Calculated properties

Within a photodiode's simulation (drift-diffusion, with HSE06's gap and carriers and r²SCAN's spectrum), Ba₃Bi₂O₆ (I4/mmm, No. 139) is found to have a bandwidth-efficiency product of 0.00 GHz and a quantum efficiency at 980 nm of 0.00 %.